Simulation summary

Q: What does DD-PBE0 on HSE06 geometries give for C on O's site next to a vacancy of O in HfO2 [Pca21] (charge +3, spin 1/2, on the O site with 3 Hf at a mean 2.10 Å and the O site with 4 Hf at a mean 2.18 Å, about C1 symmetry, nucleus: Hf with 6 O at 2.03 to 2.22 Å and 1 C at 2.32 Å, 2.32 Å from the atom with the most spin) (remark: the electron may be partly the host's own)?
A: The site spin magnetisation (Voronoi-cell integration) is 0.017 electrons.

Task: estimate the HSE result for a nearest-neighbor Si<sub>Hf</sub>–N<sub>O</sub> pair in ordered Hf<sub>0.5</sub>Zr<sub>0.5</sub>O<sub>2</sub> [Pc, no. 7] (polar orthorhombic phase, Hf and Zr in alternate (001) planes, charge +2, spin 1/2, on the O site with 2 Hf and 2 Zr at a mean 2.19 Å, about C1 symmetry, nucleus: Si with 3 O at 1.64 to 1.66 Å and 1 N at 1.81 Å, part of the defect, 1.81 Å from the atom with the most spin).
Answer: site spin magnetisation (Voronoi-cell integration) -0.001 electrons, s-orbital spin population in the atom's PAW sphere -0.003 electrons, p-orbital spin population in the atom's PAW sphere -0.005 electrons and d-orbital spin population in the atom's PAW sphere 0.003 electrons

Task: estimate the HSE result for Cu on Si's site in 3C-SiC [F-43m] (3C polytype, charge -1, spin 1, about C3v symmetry, nucleus: Cu with 4 C at 1.99 to 2.02 Å, part of the defect and with the most spin).
Answer: site spin magnetisation (Voronoi-cell integration) 0.591 electrons, s-orbital spin population in the atom's PAW sphere -0.006 electrons, p-orbital spin population in the atom's PAW sphere 0.060 electrons and d-orbital spin population in the atom's PAW sphere 0.458 electrons